Calculations on a F-on-C substitution complexed with the C vacancy in 4H-silicon carbide (4H polytype, charge +2, spin 1/2, on the quasi-cubic site of C and the quasi-cubic site of C, about C1 symmetry, nucleus: C with 4 Si at 1.86 to 1.90 Å, 4.85 Å from the atom with the most spin) with HSE06 yield an A(¹³C) principal value (smallest in magnitude) of 21.2 MHz, an intermediate-magnitude principal value of the ¹³C hyperfine tensor of 21.4 MHz, a largest-magnitude principal component of the carbon-13 HFC tensor of 35.9 MHz and a part of the ¹³C hyperfine constant a_iso due to core-electron spin polarization of -4.64 MHz.
Calculations on B on C's site next to a vacancy of C in C (Fd-3m) (charge 0, spin 1/2, about Cs symmetry, nucleus: C with 3 C at 1.50 to 1.51 Å, 2.67 Å from the atom with the most spin) with HSE06 (remark: may be spin-contaminated) yield an A(¹³C) principal value (smallest in magnitude) of -31.5 MHz, an intermediate-magnitude principal value of the ¹³C hyperfine tensor of -32.9 MHz, a largest-magnitude principal component of the carbon-13 HFC tensor of -103 MHz and a part of the ¹³C hyperfine constant a_iso due to core-electron spin polarization of 28.1 MHz.